Calculated properties

According to HSE06, a neutral Ge vacancy (site 7 of 10) in SnGe5 (P3m1) (48-atom cell) (remark: doubtful: the moment doesn't fit the electron count, so bands are partly filled on this k-mesh) has a calculated electronic gap between occupied and empty levels of 0.000 eV, a total spin moment per cell of 1 μB and a largest local spin magnetic moment μ$_{spin}$ of 0.113 μB.